Simulation summary

* amorphous InGaZnO4 with a low mass density of 5.24 g cm⁻³, In atom (bonded to 6 O; 2.62 Å from the defect) at interstitial H (charge +1; as a hydroxyl; nearest metals In at 2.6 Å, In at 2.6 Å, In at 2.9 Å, Ga at 3.1 Å and In at 3.1 Å): r2SCAN (remark: not checked against measurements; a learned potential made the glass; without the cell's charged background, about 0.2 eV higher per unit of positive charge; with the core hole its sign may differ) initial-state In 1s core-level binding energy shift relative to the In average in the defect-free film 0.14 eV, initial-state In 1s core-level shift (CLS) from the same atom's binding energy in the pristine structure 0.14 eV